First-principles data

When gaseous SnH2(NHMe2) (name: (dimethylamine)dihydridotin) is calculated with ωB97X-D3(BJ), the zero-point energy correction is 2.941 eV.